First-principles data

HfO2:(Sc,P) in the polar Pca2₁ phase, on 6.25% and 6.25% of cation sites respectively, at zero stress, single quasirandom Hf28Sc2P2O64 supercell without domain walls, tensor axes: 1 long axis, 3 along P (P = 0 in fluorite)
functional: r2SCAN+rVV10
remark: not checked against measurements
piezoelectric constant d33,f of a clamped film (along c): -3.87 pm/V

amorphous In-Ga-O with In:Ga = 1:5, O atom (neighbours Ga at 1.87 Å (which has 4 O), Ga at 1.89 Å (4 O), In at 2.11 Å (5 O); 2.23 Å from the defect) at an O vacancy (charge 0; the missing O was bonded to 3 Ga; nearest metals Ga at 1.5 Å, Ga at 1.6 Å, Ga at 2.3 Å, In at 3.1 Å and Ga at 3.4 Å)
functional: LAK with a full core hole on r2SCAN geometries
remark: such values missed their lab check; a learned potential made the glass
shift of the onset of the O K-edge absorption (relative to the same atom without the defect): 0.10 eV
shift of the centroid of the O K-edge absorption (relative to the same atom without the defect): -0.16 eV

ordered Ga0.125Al0.875N (Cm), aluminum-site scandium, ordered alloy, Wyckoff position 2a, coordinated by 4 N at an average distance of 1.90 Å
functional: r²SCAN
Bader charge of the Sc atom (defect charge 0): 1.89 e

4H-SiC, carbon-site oxygen adjacent to silicon-site gallium, lowest-energy configuration for each charge state
functional: DD-r2SCAN
remark: not checked against measurements
relaxation volume (charge +1, Fermi level at the valence band top): 2.1 Å³
relaxation volume (charge +1, Fermi level at the conduction band bottom): 2.6 Å³
slope of the formation energy with tensile biaxial strain in the (001) plane (charge +1, Fermi level at the valence band top): -82 meV/%
slope of the formation energy with tensile strain under uniaxial stress along [100] (charge +1, Fermi level at the valence band top): -33 meV/%

(2×2)-O/Ru(0001) (0.25 ML, hcp hollow), C atom (bonded to 2 H, N and C) of intact adsorbed (3-aminopropyl)triethoxysilane, surface coverage 0.57 nm⁻²
functional: r2SCAN ΔSCF on r2SCAN+rVV10 geometries
remark: not checked against measurements
core-level C 1s binding-energy shift (relative to C bonded to 2 H, N and C in gaseous APTES, after adding the adsorbate-free surface's work function): 0.17 eV
initial-state part of the C 1s shift (relative to C bonded to 2 H, N and C in gaseous APTES, after adding the adsorbate-free surface's work function): 2.06 eV
final-state (screening) part of the C 1s shift (relative to C bonded to 2 H, N and C in gaseous APTES, after adding the adsorbate-free surface's work function): -1.89 eV

intermetallic Al2Ti (Cmmm), disorder due to antisite defects, long-range order parameter S = -0.01 (S = 1 fully ordered, S = 0 fully random), ferromagnetic starting moments
functional: GGA-PBEsol
remark: relaxed without spin
density: 3.52 g/cm³
volume change from the perfect crystal with as many sites (uncertain by 0.5 points or more): 3.1 %

Si diffusion in bulk fcc Rh
functional: r²SCAN
remark: this method missed its lab check
activation energy including any defect formation: 2.86 eV

α-cristobalite SiO2(101) with 4.9 single silanols per nm², band of the Si-O stretch of OH bonded to Si (mixed with the bend of OH bonded to Si; motion of the slab's own bonds; the lower in wavenumber of 2 such; 2 modes per cell) at the reacting site before the step O-SiMe3* + AlMe2(OiPr) → O-AlMe(OiPr)* + SiMe4 (earlier: SiMe3(NMe2) binds at O-H and loses NMe2 as HNMe2), 1.6 nm² cell
functional: rev-vdW-DF2
remark: such values missed their lab check in r2SCAN+rVV10
harmonic wavenumber (intensity-weighted mean): 883 cm-1

bare Ti(0001), ordered monolayer of the phosphonic acid C4H11O3P (R-PO(OH)2 → RPO3H* + ½ H2, R = butyl), 4.49 molecules per nm², 1 per cell
functional: BEEF-vdW on rev-vdW-DF2 geometries
remark: this kind of calculation missed its lab check; r2SCAN+rVV10's magnetism here may be an artefact; such changes were mostly too negative; without spin, though the layer may be magnetic
change in work function on coating: -2.11 eV

amorphous In-Zn oxide (In:Zn = 5:1), In atom (bonded to 4 O at 2.04 to 2.17 Å), defect-free, quenched sample 4
functional: HSE06 on r2SCAN geometries
remark: such values missed their lab check, which had only other elements; a learned potential made the glass
quadrupole coupling C_Q of ¹¹⁵In: -328 MHz

bimolecular gas-phase abstraction step OH + Si(OCH3)4 → H2O + Si(OCH2)(OCH3)3
functional: ωB97M-V//ωB97X-D3(BJ)
reaction enthalpy at 298 K: -85.5 kJ/mol
Gibbs energy of reaction at 100 °C and 1 bar: -93.6 kJ/mol
Gibbs energy of reaction at 200 °C and 1 bar: -96.2 kJ/mol
Gibbs energy of reaction at 300 °C and 1 bar: -98.9 kJ/mol
Gibbs energy of reaction at 400 °C and 1 bar: -101.8 kJ/mol

monoclinic HfO2 (P2_1/c), hydrogen interstitial adjacent to hafnium-site indium, charge -1, spin 1/2, about C1 symmetry, nucleus: In with 7 O at 2.09 to 2.37 Å, part of the defect, 4.22 Å from the atom with the most spin
functional: PBEsol on HSE06 geometries
remark: this charge is never the stable one; the isotropic part lacks core polarization
isotropic ¹¹⁵In hyperfine coupling a: 4.61 MHz
axial ¹¹⁵In hyperfine coupling b (A∥ = a + 2b): 0.26 MHz

H-modified Cu(111) (18.2 H nm⁻² added to the bare surface), recoil ejection of Cu from the surface, one trajectory following a 5.688 eV push of Cu directly away from the surface along its normal, 9 Cu-Cu and 3 Cu-H bonds holding it, 0.85 Å beneath the uppermost atom, 0.66 nm² cell at 0 K
functional: r2SCAN molecular dynamics
rise of the Cu (at 126.15 fs): 3.52 Å
rise of the Cu (at 167.95 fs): 4.01 Å

gaseous SH(NEtMe), name: (ethylmethylamido)hydridosulfur
functional: G0W0@ωB97X-D3(BJ)//ωB97X-D3(BJ)
remark: not checked against measurements
binding energy of occupied level 11 (counted from the highest, with levels of like energy grouped): 21.4 eV
binding energy of occupied level 12 (counted from the highest, with levels of like energy grouped): 23.0 eV
binding energy of occupied level 13 (counted from the highest, with levels of like energy grouped): 24.3 eV
binding energy of occupied level 14 (counted from the highest, with levels of like energy grouped): 28.8 eV

hydrolytic cleavage of the zirconium–oxygen bond of the ZrO2 model compound Zr(OH)3-OZr(OH)3 by H2O in an aqueous medium, no explicit water beyond the model, etchant concentration 1 mol·L⁻¹, hydrolysis mechanism
functional: r2SCAN-D4/SMD//B3LYP-D4
remark: this method missed its lab check; the metal has fewer neighbors than in many solids, so may react far more easily than its film; the metal may hold too few waters; ωB97M-V's barriers on metals are below measured ones; forms with a further bridge, which can be much lower, were left out
Gibbs energy barrier at 25 °C (largest rise from the reactants or any minimum reached first): 53.9 kJ/mol
log10 of the Eyring rate per bond in s⁻¹ (25 °C, in pure water): 3.4

RuCl4 + SiH2Cl2 → RuHCl3 + SiHCl3 TS (ligand exchange, gas phase), on the singlet potential energy surface
functional: ωB97X-D3(BJ)
Ru-Cl distance (breaking bond): 2.27 Å
Ru-Cl Mayer bond order (breaking bond): 0.70
Si-H distance (breaking bond): 1.88 Å
Si-H Mayer bond order (breaking bond): 0.28
Ru-H distance (forming bond): 1.63 Å
Ru-H Mayer bond order (forming bond): 0.60

Ruddlesden-Popper Sr5Ti4O13 with 4 Sr replaced by Ba per 2 formula units, lowest-energy arrangement found, fully relaxed cell, Fmm2
functional: r2SCAN+rVV10
remark: not checked against measurements
mean bond length of Sr: 2.686 Å
shortest bond of Sr: 2.469 Å
effective coordination number of Sr: 9.6
largest displacement of Sr from its ideal site: 0.06 Å
mean bond length of Ba: 2.818 Å
shortest bond of Ba: 2.762 Å

AlN (P63mc), Co on Al's site at the threading mixed (a+c) dislocation, Burgers vector 1/3⟨11-23⟩, line along [0001], glide plane (1-100), lowest core structure found, one defect per 10.0 Å of line
functional: HSE06 on r2SCAN geometries
remark: the same calculation in r2SCAN missed its lab check in Si; may not be converged with the cell's size
binding energy to the dislocation (positive if they attract, charge -1): 1.17 eV
binding energy to the dislocation (positive if they attract, charge +1): 2.26 eV
binding energy to the dislocation (positive if they attract, charge 0): 1.56 eV
binding energy to the dislocation (positive if they attract, charge -2): 2.98 eV

charge-compensated Al-doped tetragonal ZrO2 (P42/nmc) with Al on 12.5% of cation sites and vacancies on 3.12% of O sites, epitaxially strained to the (111) plane of the polar phase at 0% biaxial strain, in its own lowest-energy orientation, single Zr28Al4O62 SQS
functional: r2SCAN+rVV10
remark: the tetragonal cell is distorted, and is tetragonal only on average
effective coordination number of Al: 4.3
mean bond length of Al: 1.827 Å
effective coordination number of Zr: 6.6
mean bond length of Zr: 2.145 Å
effective coordination number of O: 3.1
mean bond length of O: 2.088 Å

formation of Rh(SiHF2)(CO)4 from RhH(CO)4 and SiF2 via gas-phase insertion
functional: PBE0-D3(BJ)//ωB97X-D3(BJ)
remark: the same calculation in ωB97M-V missed its lab check on activation energies
activation enthalpy at 298 K (from separated reactants, singlet path): 62.4 kJ/mol

ZnO (wurtzite), Cd content 8.33% of cation sites, (0001) film, -1% biaxial strain, one Zn44Cd4O48 SQS, single-domain
functional: r²SCAN
remark: not checked against measurements
piezoelectric constant e33: 1.18 C/m²
piezoelectric constant e31: -0.72 C/m²
piezoelectric constant e15: -0.55 C/m²
piezoelectric constant e31,f of a clamped film: -1.32 C/m²

gas-phase ligand exchange Rh(C2H4)2(acac) + SiH2Cl2 → Rh(C2H4)2Cl + SiH2ClOC(CH3)(CHC(CH3)(O)), acac: acetylacetonate
functional: ωB97M-V//ωB97X-D3(BJ)
remark: not checked against measurements
reaction enthalpy at 298 K: 71.1 kJ/mol
Gibbs energy of reaction at 100 °C and 1 bar: 59.9 kJ/mol
Gibbs energy of reaction at 200 °C and 1 bar: 56.9 kJ/mol
Gibbs energy of reaction at 300 °C and 1 bar: 53.9 kJ/mol
Gibbs energy of reaction at 400 °C and 1 bar: 51.0 kJ/mol

the aqueous equilibrium [Pd(C2H7NO)(H2O)2]²⁺ + C2H7NO ⇌ [Pd(C2H7NO)2]²⁺ + 2 H2O, ligand, in any protonation state: ethanolamine
functional: ωB97M-V/SMD//B3LYP-D4 with no outer waters
remark: this method missed its lab check; the method's mean absolute error on like measurements is 9.3 log units
log10 of the binding constant at 25 °C: 14.6
standard Gibbs energy of reaction at 25 °C: -83.6 kJ/mol

gaseous FNO, name: nitrosyl fluoride
functional: binary-encounter-Bethe (BEB) theory on G0W0 levels//ωB97X-D3(BJ)
remark: not checked against measurements
electron-impact ionization rate coefficient (Maxwellian electrons, kT = 2 eV): 1.5e-17 m³/s
electron-impact ionization rate coefficient (Maxwellian electrons, kT = 3 eV): 2.2e-16 m³/s
electron-impact ionization rate coefficient (Maxwellian electrons, kT = 5 eV): 2.3e-15 m³/s
electron-impact ionization rate coefficient (Maxwellian electrons, kT = 10 eV): 1.8e-14 m³/s